First-principles data

rhombohedral Co$_3$RhO$_8$ in #166 was studied in rVV10, where its magnetic moment equals 0.16 μB per atom. Within MS2, tetragonal CaAu$_2$In$_2$ in #139 (remark: doubtful: it includes the strain energy of another functional's geometry) is found to have a formation energy per atom of -0.50 eV per atom. Within PBEsol, TaWMo2C4 in P3m1 is found to have a DOS within ~0.2 eV of E$_F$ of 0.336 states/eV per atom, a G$_H$ of 226.6 GPa, an E$_{Hill}$ of 562.9 GPa, an elastic stiffness c11 of 613.7 GPa, an elastic stiffness c12 of 248.8 GPa and an elastic stiffness c13 of 170.9 GPa. Within r2SCAN, cubic KBaBi in #216 is found to have a mass density of 4.372 g/cm3, an average nearest-neighbor distance of 3.623 Å, a length of lattice vector a of 8.366 Å and an average distance from the Bi site to its 8 nearest neighbors of 3.623 Å. Within rVV10, orthorhombic Tl$_4$O$_4$Cl$_2$IBr in #42 is found to have a G$_H$ of 13.72 GPa, an E$_{Hill}$ of 36.00 GPa, a highest Γ-point phonon frequency of the simulation cell of 514.0 1/cm, an energy relative to the composition-weighted average of Tl$_2$O$_2$ClBr and Tl$_2$O$_2$ClI in their Pmm2 forms of -2.518 meV/atom and a Poisson's ratio (Hill) of 0.312. Within PBEsol, rhombohedral In$_8$PAs$_6$Sb in #160 (remark: without LO-TO splitting) is found to have a highest-frequency Γ mode without LO–TO splitting of 305 1/cm. Within HSE06, SrO2 in Immm (-2% uniaxial strain along [100]) is found to have a length of lattice vector a of 4.124 Å, a unit cell dimension b of 4.503 Å, a unit cell dimension c of 4.923 Å, a mass density of 4.345 g/cm3, an average nearest-neighbor distance of 1.837 Å and a smallest first-neighbour distance of oxygen of 1.477 Å. When unstrained SrO2 (tetragonal, I4/mmm) is measured, the density is 4.78 g/cm³ (298 K). Within r2SCAN+D3(BJ), rhombohedral TiMoS$_4$ in #160 (ε_[1-100] = -1.6%, uniaxial) is found to have an atomic volume of 18.2 A^3/atom.